Relaxed structures from a DFT study of the etch step (*Ge)2(*GeH)Ge(SH) + HF(g) → (*Ge)2(*GeH)GeF + H2S(g) (HF replacing SH) on Ge(100)-(2×1), with one SH and one H on each dimer, and every SH on the same side of the row

They can include metastable forms, forms that only their symmetry keeps from distorting, and reference structures, such as a clean host or a free molecule. Many lattices were held, and may come from another functional. Learned potentials proposed many of the starting structures, and made any amorphous part.

A slab (1 F, 56 Ge, 25 H and 4 S atoms), relaxed in r2SCAN+rVV10 with the first 32 atoms held:
86
Lattice="11.3135 0 0 0 11.3135 0 0 0 27.5" pbc="T T F"
H 3.677 0.849 6.008
H 9.332 0.846 6.002
H 4.809 1.98 6.006
H 10.468 1.982 6.001
H 0.847 3.673 6.001
H 6.505 3.678 6.008
H 1.982 4.81 6.002
H 7.637 4.81 6.006
H 3.674 6.501 6
H 9.333 6.506 6.008
H 4.812 7.637 6.001
H 10.465 7.64 6.005
H 0.85 9.334 6.009
H 6.503 9.33 6.001
H 1.98 10.467 6.006
H 7.641 10.466 6
Ge 2.828 0 6.938
Ge 8.485 0 6.938
Ge 0 2.828 6.938
Ge 5.657 2.828 6.938
Ge 2.828 5.657 6.938
Ge 8.485 5.657 6.938
Ge 0 8.485 6.938
Ge 5.657 8.485 6.938
Ge 1.414 1.414 8.353
Ge 7.071 1.414 8.353
Ge 4.243 4.243 8.353
Ge 9.899 4.243 8.353
Ge 1.414 7.071 8.353
Ge 7.071 7.071 8.353
Ge 4.243 9.899 8.353
Ge 9.899 9.899 8.353
Ge 11.29 0.024 9.764
Ge 8.505 2.811 9.764
Ge 2.805 2.851 9.765
Ge 0.019 5.636 9.761
Ge 5.635 5.68 9.766
Ge 2.852 8.463 9.762
Ge 8.464 8.504 9.767
Ge 5.679 11.29 9.759
Ge 4.246 1.412 11.09
Ge 7.077 4.25 11.102
Ge 9.9 7.069 11.102
Ge 1.416 9.9 11.091
Ge 9.895 1.418 11.261
Ge 1.409 4.245 11.26
Ge 4.244 7.073 11.264
Ge 7.067 9.897 11.26
Ge 5.667 2.819 12.458
Ge 8.496 5.653 12.489
Ge 0.01 8.481 12.464
Ge 2.839 11.306 12.459
Ge 8.475 0.004 12.714
Ge 11.3 2.843 12.725
Ge 2.815 5.669 12.72
Ge 5.652 8.488 12.734
Ge 1.485 1.34 13.988
Ge 6.993 1.489 14.028
Ge 4.307 4.162 13.989
Ge 7.155 7.007 14.039
Ge 1.333 7.152 14.042
Ge 9.968 9.825 13.995
Ge 4.159 9.976 14.039
Ge 9.826 4.323 14.065
Ge 6.192 5.1 15.24
Ge 5.135 0.522 15.296
Ge 3.356 2.295 15.256
Ge 7.971 3.324 15.314
Ge 10.808 6.174 15.332
Ge 9.048 7.964 15.296
Ge 2.295 9.015 15.305
Ge 0.52 10.798 15.259
H 5.492 0.175 16.758
H 8.289 2.941 16.772
H 11.195 5.834 16.783
H 2.657 8.655 16.761
S 11.284 0.295 17.28
S 2.808 3.075 17.295
S 5.614 5.779 17.339
S 8.578 8.786 17.336
H 2.261 1.922 17.724
H 5.108 4.585 17.711
H 10.655 10.485 17.681
H 7.607 5.514 17.852
F 8.564 5.487 17.892
H 8.651 7.586 17.943

A slab (1 F, 56 Ge, 25 H and 4 S atoms), relaxed in r2SCAN+rVV10 with the first 32 atoms held:
86
Lattice="11.3135 0 0 0 11.3135 0 0 0 27.5" pbc="T T F"
H 3.677 0.849 6.008
H 9.332 0.846 6.002
H 4.809 1.98 6.006
H 10.468 1.982 6.001
H 0.847 3.673 6.001
H 6.505 3.678 6.008
H 1.982 4.81 6.002
H 7.637 4.81 6.006
H 3.674 6.501 6
H 9.333 6.506 6.008
H 4.812 7.637 6.001
H 10.465 7.64 6.005
H 0.85 9.334 6.009
H 6.503 9.33 6.001
H 1.98 10.467 6.006
H 7.641 10.466 6
Ge 2.828 0 6.938
Ge 8.485 0 6.938
Ge 0 2.828 6.938
Ge 5.657 2.828 6.938
Ge 2.828 5.657 6.938
Ge 8.485 5.657 6.938
Ge 0 8.485 6.938
Ge 5.657 8.485 6.938
Ge 1.414 1.414 8.353
Ge 7.071 1.414 8.353
Ge 4.243 4.243 8.353
Ge 9.899 4.243 8.353
Ge 1.414 7.071 8.353
Ge 7.071 7.071 8.353
Ge 4.243 9.899 8.353
Ge 9.899 9.899 8.353
Ge 11.291 0.022 9.762
Ge 8.499 2.809 9.765
Ge 2.811 2.853 9.767
Ge 0.03 5.633 9.759
Ge 5.632 5.678 9.767
Ge 2.849 8.459 9.764
Ge 8.464 8.504 9.762
Ge 5.673 11.302 9.762
Ge 4.246 1.427 11.111
Ge 7.058 4.235 11.105
Ge 9.907 7.067 11.085
Ge 1.412 9.894 11.092
Ge 7.061 9.899 11.245
Ge 9.898 1.418 11.255
Ge 1.43 4.254 11.266
Ge 4.235 7.063 11.269
Ge 8.502 5.641 12.447
Ge 5.642 2.846 12.514
Ge 0.01 8.467 12.464
Ge 2.834 11.304 12.456
Ge 8.468 0.001 12.698
Ge 0.007 2.843 12.703
Ge 5.642 8.492 12.711
Ge 2.829 5.666 12.767
Ge 1.493 1.351 13.984
Ge 6.995 1.47 14.028
Ge 9.849 4.323 14.02
Ge 7.158 7.005 13.971
Ge 9.957 9.823 13.975
Ge 4.16 9.976 14.032
Ge 4.3 4.18 14.12
Ge 1.33 7.157 14.067
Ge 6.303 5.09 15.234
Ge 0.491 10.816 15.228
Ge 5.148 0.498 15.307
Ge 3.352 2.252 15.308
Ge 8.034 3.289 15.283
Ge 10.782 6.181 15.318
Ge 9.007 7.962 15.251
Ge 2.269 9.058 15.291
H 8.379 2.958 16.748
H 5.508 0.128 16.761
H 11.115 5.811 16.776
H 2.592 8.798 16.777
F 6.163 5.599 16.937
H 4.133 6.991 17.241
S 11.178 0.201 17.275
S 3.102 6.14 17.338
S 8.34 8.683 17.275
S 2.702 2.762 17.396
H 2.168 1.547 17.634
H 7.756 7.516 17.606
H 10.692 10.318 17.657
H 3.893 5.183 17.845

A slab (1 F, 56 Ge, 25 H and 4 S atoms), relaxed in r2SCAN+rVV10 with the first 32 atoms held:
86
Lattice="11.3135 0 0 0 11.3135 0 0 0 27.5" pbc="T T F"
H 3.677 0.849 6.008
H 9.332 0.846 6.002
H 4.809 1.98 6.006
H 10.468 1.982 6.001
H 0.847 3.673 6.001
H 6.505 3.678 6.008
H 1.982 4.81 6.002
H 7.637 4.81 6.006
H 3.674 6.501 6
H 9.333 6.506 6.008
H 4.812 7.637 6.001
H 10.465 7.64 6.005
H 0.85 9.334 6.009
H 6.503 9.33 6.001
H 1.98 10.467 6.006
H 7.641 10.466 6
Ge 2.828 0 6.938
Ge 8.485 0 6.938
Ge 0 2.828 6.938
Ge 5.657 2.828 6.938
Ge 2.828 5.657 6.938
Ge 8.485 5.657 6.938
Ge 0 8.485 6.938
Ge 5.657 8.485 6.938
Ge 1.414 1.414 8.353
Ge 7.071 1.414 8.353
Ge 4.243 4.243 8.353
Ge 9.899 4.243 8.353
Ge 1.414 7.071 8.353
Ge 7.071 7.071 8.353
Ge 4.243 9.899 8.353
Ge 9.899 9.899 8.353
Ge 11.289 0.026 9.765
Ge 8.505 2.809 9.763
Ge 2.803 2.852 9.765
Ge 0.022 5.634 9.761
Ge 5.635 5.681 9.766
Ge 2.85 8.465 9.762
Ge 8.464 8.504 9.767
Ge 5.678 11.291 9.759
Ge 4.241 1.411 11.09
Ge 7.074 4.246 11.1
Ge 9.903 7.067 11.099
Ge 1.414 9.901 11.092
Ge 9.896 1.419 11.263
Ge 1.409 4.245 11.263
Ge 4.241 7.074 11.263
Ge 7.065 9.897 11.259
Ge 5.659 2.821 12.457
Ge 8.501 5.645 12.478
Ge 0.007 8.482 12.463
Ge 2.836 11.304 12.462
Ge 8.472 0.004 12.714
Ge 11.306 2.837 12.731
Ge 2.813 5.674 12.721
Ge 5.645 8.494 12.731
Ge 1.493 1.337 13.999
Ge 6.982 1.483 14.023
Ge 4.304 4.167 13.993
Ge 7.164 7.012 14.013
Ge 1.331 7.156 14.04
Ge 9.971 9.831 13.996
Ge 4.157 9.981 14.047
Ge 9.828 4.32 14.064
Ge 6.208 5.107 15.224
Ge 5.122 0.535 15.305
Ge 3.34 2.317 15.274
Ge 7.967 3.318 15.299
Ge 10.807 6.177 15.331
Ge 9.045 7.963 15.287
Ge 2.288 9.019 15.307
Ge 0.512 10.806 15.276
H 5.498 0.173 16.758
H 8.277 2.95 16.761
H 11.189 5.843 16.783
H 2.658 8.648 16.76
H 5.762 6.967 17.227
S 11.249 0.254 17.299
S 2.61 2.957 17.3
S 8.508 8.725 17.34
H 3.481 3.978 17.399
S 5.689 5.635 17.398
H 10.519 10.474 17.604
H 7.699 5.457 17.867
F 8.654 5.453 17.922
H 8.719 7.533 17.932

A slab (1 F, 56 Ge, 25 H and 4 S atoms), relaxed in r2SCAN+rVV10 with the first 32 atoms held:
86
Lattice="11.3135 0 0 0 11.3135 0 0 0 27.5" pbc="T T F"
H 3.677 0.849 6.008
H 9.332 0.846 6.002
H 4.809 1.98 6.006
H 10.468 1.982 6.001
H 0.847 3.673 6.001
H 6.505 3.678 6.008
H 1.982 4.81 6.002
H 7.637 4.81 6.006
H 3.674 6.501 6
H 9.333 6.506 6.008
H 4.812 7.637 6.001
H 10.465 7.64 6.005
H 0.85 9.334 6.009
H 6.503 9.33 6.001
H 1.98 10.467 6.006
H 7.641 10.466 6
Ge 2.828 0 6.938
Ge 8.485 0 6.938
Ge 0 2.828 6.938
Ge 5.657 2.828 6.938
Ge 2.828 5.657 6.938
Ge 8.485 5.657 6.938
Ge 0 8.485 6.938
Ge 5.657 8.485 6.938
Ge 1.414 1.414 8.353
Ge 7.071 1.414 8.353
Ge 4.243 4.243 8.353
Ge 9.899 4.243 8.353
Ge 1.414 7.071 8.353
Ge 7.071 7.071 8.353
Ge 4.243 9.899 8.353
Ge 9.899 9.899 8.353
Ge 11.29 0.026 9.765
Ge 8.506 2.808 9.764
Ge 2.803 2.852 9.765
Ge 0.02 5.634 9.76
Ge 5.637 5.679 9.766
Ge 2.852 8.464 9.761
Ge 8.464 8.504 9.765
Ge 5.678 11.29 9.759
Ge 4.242 1.412 11.09
Ge 7.076 4.245 11.102
Ge 9.901 7.066 11.095
Ge 1.417 9.901 11.089
Ge 9.897 1.418 11.265
Ge 1.407 4.244 11.262
Ge 4.243 7.072 11.261
Ge 7.066 9.896 11.258
Ge 5.661 2.82 12.459
Ge 8.505 5.644 12.479
Ge 0.011 8.478 12.453
Ge 2.837 11.306 12.462
Ge 8.474 0.002 12.715
Ge 11.305 2.838 12.734
Ge 2.813 5.67 12.716
Ge 5.649 8.489 12.729
Ge 1.492 1.336 14.003
Ge 6.986 1.484 14.026
Ge 4.301 4.165 13.993
Ge 7.167 7.008 14.015
Ge 1.327 7.149 14.031
Ge 9.977 9.822 13.987
Ge 4.16 9.977 14.041
Ge 9.829 4.324 14.07
Ge 6.199 5.107 15.225
Ge 5.123 0.53 15.301
Ge 3.34 2.314 15.28
Ge 7.963 3.324 15.303
Ge 10.808 6.181 15.337
Ge 9.042 7.966 15.289
Ge 2.293 9.009 15.294
Ge 0.518 10.793 15.269
H 5.501 0.163 16.755
H 8.265 2.956 16.767
H 11.232 5.841 16.774
H 2.657 8.643 16.752
H 8.179 9.918 16.942
H 5.592 6.942 17.208
S 11.26 0.212 17.308
S 2.615 2.94 17.31
H 3.524 3.925 17.438
S 5.692 5.617 17.403
S 8.475 8.674 17.362
F 8.706 5.619 17.602
H 10.635 10.379 17.646
H 7.757 5.645 17.702

A slab (1 F, 56 Ge, 25 H and 4 S atoms), relaxed in r2SCAN+rVV10 with the first 32 atoms held:
86
Lattice="11.3135 0 0 0 11.3135 0 0 0 27.5" pbc="T T F"
H 3.677 0.849 6.008
H 9.332 0.846 6.002
H 4.809 1.98 6.006
H 10.468 1.982 6.001
H 0.847 3.673 6.001
H 6.505 3.678 6.008
H 1.982 4.81 6.002
H 7.637 4.81 6.006
H 3.674 6.501 6
H 9.333 6.506 6.008
H 4.812 7.637 6.001
H 10.465 7.64 6.005
H 0.85 9.334 6.009
H 6.503 9.33 6.001
H 1.98 10.467 6.006
H 7.641 10.466 6
Ge 2.828 0 6.938
Ge 8.485 0 6.938
Ge 0 2.828 6.938
Ge 5.657 2.828 6.938
Ge 2.828 5.657 6.938
Ge 8.485 5.657 6.938
Ge 0 8.485 6.938
Ge 5.657 8.485 6.938
Ge 1.414 1.414 8.353
Ge 7.071 1.414 8.353
Ge 4.243 4.243 8.353
Ge 9.899 4.243 8.353
Ge 1.414 7.071 8.353
Ge 7.071 7.071 8.353
Ge 4.243 9.899 8.353
Ge 9.899 9.899 8.353
Ge 11.29 0.024 9.764
Ge 8.504 2.812 9.763
Ge 2.803 2.853 9.766
Ge 0.019 5.637 9.761
Ge 5.634 5.681 9.766
Ge 2.848 8.466 9.761
Ge 8.465 8.504 9.767
Ge 5.679 11.29 9.759
Ge 4.244 1.412 11.088
Ge 7.076 4.251 11.1
Ge 9.901 7.068 11.102
Ge 1.414 9.9 11.094
Ge 9.895 1.42 11.26
Ge 1.407 4.248 11.262
Ge 4.241 7.076 11.262
Ge 7.067 9.899 11.26
Ge 5.664 2.821 12.454
Ge 8.494 5.655 12.484
Ge 0.009 8.48 12.466
Ge 2.837 11.308 12.459
Ge 8.476 0.006 12.715
Ge 11.3 2.842 12.725
Ge 2.813 5.674 12.719
Ge 5.65 8.492 12.73
Ge 1.486 1.342 13.99
Ge 6.99 1.492 14.026
Ge 4.306 4.165 13.985
Ge 7.155 7.012 14.029
Ge 1.332 7.154 14.047
Ge 9.969 9.828 13.996
Ge 4.159 9.978 14.039
Ge 9.824 4.325 14.059
Ge 6.19 5.108 15.231
Ge 5.133 0.524 15.297
Ge 3.357 2.3 15.256
Ge 7.967 3.33 15.306
Ge 10.802 6.177 15.33
Ge 9.043 7.967 15.294
Ge 2.297 9.019 15.308
Ge 0.522 10.801 15.262
H 5.489 0.178 16.759
H 8.287 2.951 16.764
H 11.176 5.833 16.784
H 2.658 8.666 16.767
S 11.293 0.3 17.283
S 2.814 3.079 17.298
S 5.586 5.812 17.313
S 8.576 8.76 17.343
H 5.047 4.633 17.687
H 10.652 10.494 17.678
H 2.384 1.897 17.777
H 7.548 5.528 17.885
H 8.659 7.549 17.928
F 8.503 5.489 17.968

A slab (1 F, 56 Ge, 23 H and 3 S atoms), relaxed in r2SCAN+rVV10 with the first 32 atoms held:
83
Lattice="11.3135 0 0 0 11.3135 0 0 0 27.5" pbc="T T F"
H 3.677 0.849 6.008
H 9.332 0.846 6.002
H 4.809 1.98 6.006
H 10.468 1.982 6.001
H 0.847 3.673 6.001
H 6.505 3.678 6.008
H 1.982 4.81 6.002
H 7.637 4.81 6.006
H 3.674 6.501 6
H 9.333 6.506 6.008
H 4.812 7.637 6.001
H 10.465 7.64 6.005
H 0.85 9.334 6.009
H 6.503 9.33 6.001
H 1.98 10.467 6.006
H 7.641 10.466 6
Ge 2.828 0 6.938
Ge 8.485 0 6.938
Ge 0 2.828 6.938
Ge 5.657 2.828 6.938
Ge 2.828 5.657 6.938
Ge 8.485 5.657 6.938
Ge 0 8.485 6.938
Ge 5.657 8.485 6.938
Ge 1.414 1.414 8.353
Ge 7.071 1.414 8.353
Ge 4.243 4.243 8.353
Ge 9.899 4.243 8.353
Ge 1.414 7.071 8.353
Ge 7.071 7.071 8.353
Ge 4.243 9.899 8.353
Ge 9.899 9.899 8.353
Ge 11.291 0.022 9.765
Ge 2.808 2.85 9.768
Ge 8.507 2.804 9.762
Ge 0.025 5.633 9.759
Ge 5.633 5.68 9.764
Ge 2.846 8.465 9.764
Ge 8.463 8.508 9.764
Ge 5.675 11.298 9.762
Ge 4.243 1.417 11.107
Ge 7.068 4.238 11.091
Ge 9.905 7.069 11.088
Ge 1.413 9.9 11.099
Ge 9.899 1.415 11.263
Ge 1.413 4.243 11.263
Ge 4.236 7.069 11.26
Ge 7.067 9.906 11.254
Ge 8.5 5.642 12.447
Ge 5.66 2.834 12.481
Ge 0.003 8.479 12.466
Ge 2.831 11.307 12.473
Ge 8.476 0.006 12.721
Ge 0 2.83 12.727
Ge 2.819 5.661 12.728
Ge 5.643 8.5 12.707
Ge 1.489 1.335 14.024
Ge 6.995 1.491 14.038
Ge 4.294 4.165 14.041
Ge 9.825 4.319 14.032
Ge 7.152 7.008 13.962
Ge 1.333 7.153 14.038
Ge 9.974 9.832 14.006
Ge 4.16 9.971 14.039
Ge 6.227 5.122 15.214
Ge 5.149 0.504 15.306
Ge 3.371 2.269 15.298
Ge 7.983 3.335 15.306
Ge 10.777 6.189 15.297
Ge 8.992 7.965 15.254
Ge 2.299 9.009 15.309
Ge 0.52 10.787 15.29
H 5.508 0.148 16.763
H 8.328 2.997 16.77
H 11.133 5.824 16.756
H 2.667 8.64 16.762
F 5.893 5.671 16.864
H 1.978 3.634 17.175
S 11.236 0.154 17.342
S 8.293 8.664 17.271
S 2.921 2.716 17.448
H 7.597 7.543 17.541
H 10.476 10.383 17.587

A slab (1 F, 56 Ge, 23 H and 3 S atoms), relaxed in r2SCAN+rVV10 with the first 32 atoms held:
83
Lattice="11.3135 0 0 0 11.3135 0 0 0 27.5" pbc="T T F"
H 3.677 0.849 6.008
H 9.332 0.846 6.002
H 4.809 1.98 6.006
H 10.468 1.982 6.001
H 0.847 3.673 6.001
H 6.505 3.678 6.008
H 1.982 4.81 6.002
H 7.637 4.81 6.006
H 3.674 6.501 6
H 9.333 6.506 6.008
H 4.812 7.637 6.001
H 10.465 7.64 6.005
H 0.85 9.334 6.009
H 6.503 9.33 6.001
H 1.98 10.467 6.006
H 7.641 10.466 6
Ge 2.828 0 6.938
Ge 8.485 0 6.938
Ge 0 2.828 6.938
Ge 5.657 2.828 6.938
Ge 2.828 5.657 6.938
Ge 8.485 5.657 6.938
Ge 0 8.485 6.938
Ge 5.657 8.485 6.938
Ge 1.414 1.414 8.353
Ge 7.071 1.414 8.353
Ge 4.243 4.243 8.353
Ge 9.899 4.243 8.353
Ge 1.414 7.071 8.353
Ge 7.071 7.071 8.353
Ge 4.243 9.899 8.353
Ge 9.899 9.899 8.353
Ge 11.292 0.022 9.765
Ge 8.507 2.804 9.762
Ge 2.807 2.85 9.767
Ge 0.024 5.634 9.759
Ge 5.633 5.68 9.765
Ge 2.847 8.465 9.763
Ge 8.463 8.507 9.764
Ge 5.675 11.298 9.761
Ge 4.242 1.417 11.105
Ge 7.069 4.238 11.093
Ge 9.905 7.07 11.089
Ge 1.414 9.9 11.099
Ge 9.9 1.415 11.264
Ge 1.413 4.244 11.263
Ge 4.237 7.07 11.26
Ge 7.068 9.906 11.253
Ge 8.502 5.641 12.45
Ge 5.658 2.833 12.48
Ge 0.005 8.478 12.466
Ge 2.832 11.307 12.474
Ge 8.478 0.004 12.721
Ge 0.002 2.83 12.728
Ge 2.819 5.661 12.728
Ge 5.647 8.498 12.708
Ge 1.494 1.339 14.026
Ge 6.998 1.492 14.036
Ge 4.293 4.163 14.039
Ge 9.831 4.321 14.034
Ge 7.157 7.01 13.967
Ge 1.333 7.15 14.038
Ge 9.979 9.832 14.006
Ge 4.162 9.967 14.039
Ge 6.227 5.12 15.21
Ge 5.151 0.503 15.302
Ge 3.374 2.269 15.302
Ge 7.986 3.337 15.301
Ge 10.783 6.187 15.305
Ge 9.002 7.965 15.254
Ge 2.302 9.005 15.307
Ge 0.527 10.787 15.29
H 5.499 0.159 16.767
H 8.328 2.999 16.766
H 11.139 5.826 16.764
H 2.669 8.64 16.761
F 5.895 5.644 16.868
S 8.308 8.681 17.27
S 11.249 0.127 17.352
S 2.753 2.823 17.39
H 7.642 7.55 17.567
H 10.531 10.327 17.598
H 3.748 2.144 17.98

A slab (1 F, 56 Ge, 23 H and 3 S atoms), relaxed in r2SCAN+rVV10 with the first 32 atoms held:
83
Lattice="11.3135 0 0 0 11.3135 0 0 0 27.5" pbc="T T F"
H 3.677 0.849 6.008
H 9.332 0.846 6.002
H 4.809 1.98 6.006
H 10.468 1.982 6.001
H 0.847 3.673 6.001
H 6.505 3.678 6.008
H 1.982 4.81 6.002
H 7.637 4.81 6.006
H 3.674 6.502 6
H 9.333 6.506 6.008
H 4.812 7.638 6.001
H 10.465 7.64 6.005
H 0.85 9.334 6.009
H 6.503 9.33 6.001
H 1.98 10.467 6.006
H 7.641 10.466 6
Ge 2.828 0 6.938
Ge 8.485 0 6.938
Ge 0 2.828 6.938
Ge 5.657 2.828 6.938
Ge 2.828 5.657 6.938
Ge 8.485 5.657 6.938
Ge 0 8.485 6.938
Ge 5.657 8.485 6.938
Ge 1.414 1.414 8.353
Ge 7.071 1.414 8.353
Ge 4.243 4.243 8.353
Ge 9.899 4.243 8.353
Ge 1.414 7.071 8.353
Ge 7.071 7.071 8.353
Ge 4.243 9.899 8.353
Ge 9.899 9.899 8.353
Ge 11.29 0.023 9.767
Ge 8.509 2.807 9.764
Ge 2.806 2.851 9.767
Ge 0.019 5.635 9.762
Ge 5.634 5.68 9.766
Ge 2.847 8.468 9.765
Ge 8.464 8.506 9.767
Ge 5.677 11.293 9.762
Ge 4.243 1.414 11.099
Ge 7.074 4.243 11.097
Ge 9.9 7.069 11.102
Ge 1.415 9.904 11.102
Ge 9.9 1.416 11.267
Ge 1.409 4.244 11.261
Ge 4.24 7.075 11.261
Ge 7.068 9.902 11.26
Ge 5.673 2.818 12.468
Ge 8.489 5.649 12.476
Ge 0.01 8.477 12.47
Ge 2.836 11.312 12.478
Ge 8.479 0.004 12.724
Ge 11.312 2.833 12.733
Ge 2.815 5.668 12.717
Ge 5.645 8.499 12.723
Ge 1.495 1.343 14.028
Ge 6.994 1.481 14.046
Ge 4.303 4.163 13.991
Ge 9.828 4.32 14.046
Ge 7.146 7.018 14.014
Ge 1.338 7.15 14.046
Ge 9.98 9.829 14.006
Ge 4.166 9.982 14.047
Ge 6.209 5.096 15.216
Ge 5.134 0.525 15.319
Ge 3.363 2.314 15.291
Ge 7.985 3.326 15.312
Ge 10.795 6.178 15.317
Ge 9.022 7.964 15.273
Ge 2.308 9.007 15.311
Ge 0.529 10.787 15.285
H 5.504 0.157 16.771
H 8.321 2.988 16.779
H 11.153 5.82 16.775
H 2.674 8.638 16.764
F 5.743 5.508 16.881
S 11.272 0.224 17.319
S 2.719 3.006 17.328
S 8.415 8.721 17.303
H 3.731 3.887 17.441
H 7.863 7.561 17.703
H 10.685 10.388 17.702

A slab (1 F, 56 Ge, 23 H and 3 S atoms), relaxed in r2SCAN+rVV10 with the first 32 atoms held:
83
Lattice="11.3135 0 0 0 11.3135 0 0 0 27.5" pbc="T T F"
H 3.677 0.849 6.008
H 9.332 0.846 6.002
H 4.809 1.98 6.006
H 10.468 1.982 6.001
H 0.847 3.673 6.001
H 6.505 3.678 6.008
H 1.982 4.81 6.002
H 7.637 4.81 6.006
H 3.674 6.501 6
H 9.333 6.506 6.008
H 4.812 7.637 6.001
H 10.465 7.64 6.005
H 0.85 9.334 6.009
H 6.503 9.33 6.001
H 1.98 10.467 6.006
H 7.641 10.466 6
Ge 2.828 0 6.938
Ge 8.485 0 6.938
Ge 0 2.828 6.938
Ge 5.657 2.828 6.938
Ge 2.828 5.657 6.938
Ge 8.485 5.657 6.938
Ge 0 8.485 6.938
Ge 5.657 8.485 6.938
Ge 1.414 1.414 8.353
Ge 7.071 1.414 8.353
Ge 4.243 4.243 8.353
Ge 9.899 4.243 8.353
Ge 1.414 7.071 8.353
Ge 7.071 7.071 8.353
Ge 4.243 9.899 8.353
Ge 9.899 9.899 8.353
Ge 11.291 0.023 9.764
Ge 8.505 2.806 9.764
Ge 2.807 2.852 9.768
Ge 0.023 5.634 9.76
Ge 5.634 5.678 9.764
Ge 2.847 8.464 9.762
Ge 8.464 8.506 9.765
Ge 5.677 11.297 9.761
Ge 4.245 1.418 11.103
Ge 7.069 4.24 11.098
Ge 9.903 7.067 11.093
Ge 1.413 9.9 11.097
Ge 9.898 1.415 11.261
Ge 1.413 4.246 11.263
Ge 4.237 7.069 11.259
Ge 7.067 9.904 11.254
Ge 5.661 2.83 12.482
Ge 8.496 5.646 12.461
Ge 0.004 8.478 12.465
Ge 2.833 11.308 12.468
Ge 8.474 0.006 12.72
Ge 11.306 2.836 12.723
Ge 2.818 5.665 12.729
Ge 5.642 8.498 12.709
Ge 1.486 1.341 14.007
Ge 6.993 1.487 14.043
Ge 4.294 4.164 14.032
Ge 9.826 4.322 14.04
Ge 7.146 7.011 13.981
Ge 1.332 7.154 14.041
Ge 9.969 9.826 14.002
Ge 4.165 9.98 14.037
Ge 6.222 5.114 15.22
Ge 5.136 0.517 15.31
Ge 3.349 2.288 15.292
Ge 7.985 3.33 15.309
Ge 10.784 6.186 15.308
Ge 9.001 7.963 15.263
Ge 2.305 9.011 15.303
Ge 0.523 10.788 15.267
H 5.502 0.147 16.762
H 8.332 2.987 16.771
H 11.144 5.825 16.765
H 2.669 8.645 16.759
F 5.855 5.637 16.87
S 11.254 0.234 17.304
S 2.797 3.034 17.331
S 8.357 8.694 17.289
H 7.683 7.571 17.599
H 2.167 1.899 17.689
H 10.811 10.36 17.757
